Q: What does rigid-ion Morse (force field) give for MgCaO$_{2}$ [R$\bar{3}$m] ((11$\bar{2}$0) biaxial strain, ε = -1%)?
A: The E$_{strain}$ is 1.699 meV per atom and the mean in-plane stress (negative in compression) is -2.376 GPa.

Task: estimate the PBE+D3(BJ) result for ZrSnSe$_{4}$ [P$\bar{3}$m1] ((0001) biaxial strain, ε = -1.2%).
Answer: E$_{strain}$ 3.200 meV per atom and mean in-plane stress (negative in compression) -1.620 GPa

Q: What does SevenNet-l3i5 (machine-learned potential) give for Mg$_{2}$PtPd [Fm$\bar{3}$m] (+0.5% strain applied along the [111] axis)?
A: The E$_{strain}$ is 0.139 meV per atom and the applied uniaxial stress (σ > 0 for tension) is 0.547 GPa.

Task: estimate the PET-OMat-S (machine-learned potential) result for vanadium(IV) oxide(B) (+1.8% [010]/[001] shear strain).
Answer: E$_{strain}$ 0.319 meV per atom and σ$_{shear}$ 0.773 GPa

Q: What does MACE-MPA-0 (machine-learned potential) give for TiCo$_{2}$Al [P4/mmm] ((110) biaxial strain, ε = +1%)?
A: The E$_{strain}$ is 2.046 meV per atom and the mean in-plane stress (negative in compression) is 2.660 GPa.

Task: estimate the LDA result for InScZnO$_{4}$ [R3m] ((0001)-plane biaxial strain: +2%, cell clamped out of plane).
Answer: E$_{strain}$ 11.95 meV per atom and mean in-plane stress (negative in compression) 7.879 GPa

Task: estimate the SevenNet-0 (machine-learned potential) result for tetragonal barium titanium oxide ((100) biaxial strain, ε = -3%).
Answer: E$_{strain}$ 15.20 meV per atom and mean in-plane stress (negative in compression) -6.415 GPa

Q: What does MACE-MPA-0+D3(BJ) (machine-learned potential) give for 1T-tin(IV) selenide [P$\bar{3}$m1] (+1.5% strain applied along the [11$\bar{2}$0] axis)?
A: The E$_{strain}$ is 1.346 meV per atom and the applied uniaxial stress (σ > 0 for tension) is 1.102 GPa.

Task: estimate the GGA-PBE result for In5GaN6 [P3m1] (-0.5% uniaxial strain along [0001]).
Answer: E$_{strain}$ 0.260 meV per atom and applied uniaxial stress (σ > 0 for tension) -0.963 GPa

Task: estimate the SevenNet-0 (machine-learned potential) result for Ge5Si3 [P3m1] (+1.6% uniaxial strain along [1-100], other dimensions held).
Answer: E$_{strain}$ 1.811 meV per atom and applied uniaxial stress (σ > 0 for tension) 1.604 GPa

Task: estimate the r²SCAN result for NbWTa$_{2}$S$_{3}$Te$_{3}$Se$_{2}$ [P3m1] ((0001) biaxial strain, ε = -3%) (remark: doubtful: it includes the strain energy of another functional's geometry).
Answer: E$_{strain}$ 16.95 meV per atom

Q: What does PET-MAD-S 1.6 (machine-learned potential) give for GaAlB2N4 [P3m1] (-1.5% biaxial strain in the (0001) plane)?
A: The E$_{strain}$ is 7.373 meV per atom and the mean in-plane stress (negative in compression) is -9.687 GPa.

Task: estimate the GGA-PBE result for Sr$_{6}$SiGeO$_{2}$ [Pmma] ((001) biaxial strain, ε = +0.8%).
Answer: E$_{strain}$ 0.918 meV per atom and mean in-plane stress (negative in compression) 0.723 GPa

Q: What does GGA-PBE give for HgZnS2 [P3m1] (+1% uniaxial strain along [11-20])?
A: The E$_{strain}$ is 0.332 meV per atom and the applied uniaxial stress (σ > 0 for tension) is 0.528 GPa.

Q: What does PET-MAD-S 1.6+D3(BJ) (machine-learned potential) give for MoW3S8 [Imm2] (-3% biaxial strain in the (010) plane, other dimensions held)?
A: The E$_{strain}$ is 32.23 meV per atom and the mean in-plane stress (negative in compression) is -9.950 GPa.

Q: What does GGA-PBEsol give for Ag$_{3}$AuIn$_{4}$N$_{4}$I$_{4}$ [C2] (+1.2% strain applied along the [010] axis)?
A: The E$_{strain}$ is 0.516 meV per atom and the applied uniaxial stress (σ > 0 for tension) is 0.552 GPa.

Q: What does GGA-PBEsol give for PbPdCo$_{2}$O$_{4}$ [P2/m] (uniaxially strained by +1.5% along [010], zero transverse strain)?
A: The E$_{strain}$ is 2.358 meV per atom and the applied uniaxial stress (σ > 0 for tension) is 4.643 GPa.

Q: What does PET-OMat-S (machine-learned potential) give for ScAl$_{7}$N$_{8}$ [Cm] (+3% [100]/[001] shear strain)?
A: The E$_{strain}$ is 3.137 meV per atom and the σ$_{shear}$ is 3.060 GPa.

Task: estimate the optB88-vdW result for Ge$_{2}$Bi$_{2}$Te$_{5}$ [Cm] ((010) biaxial strain, ε = +2%).
Answer: E$_{strain}$ 4.755 meV per atom and mean in-plane stress (negative in compression) 1.032 GPa

Task: estimate the PBE+D3(BJ) result for W$_{4}$SSe$_{7}$ [P3m1] ((0001) biaxial strain, ε = +2%).
Answer: E$_{strain}$ 10.56 meV per atom and mean in-plane stress (negative in compression) 4.435 GPa

Q: What does SevenNet-l3i5+D3(BJ) (machine-learned potential) give for HfF2I2 [Cmmm] (-0.8% uniaxial strain along [100])?
A: The E$_{strain}$ is 0.961 meV per atom and the applied uniaxial stress (σ > 0 for tension) is -1.252 GPa.

Task: estimate the GGA-PBE result for LuScTa$_{2}$O$_{8}$ [P2] (+2.25% strain applied along the [001] axis).
Answer: E$_{strain}$ 3.742 meV per atom and applied uniaxial stress (σ > 0 for tension) 4.529 GPa

Task: estimate the PET-OMat-S (machine-learned potential) result for rhombohedral Bi [R-3m] (-1.5% biaxial strain in the (0001) plane).
Answer: E$_{strain}$ 3.136 meV per atom and mean in-plane stress (negative in compression) -0.895 GPa

Q: What does GGA-PBE give for ZnSiN2 [R3m] (-3% biaxial strain in the (0001) plane)?
A: The E$_{strain}$ is 24.86 meV per atom and the mean in-plane stress (negative in compression) is -12.70 GPa.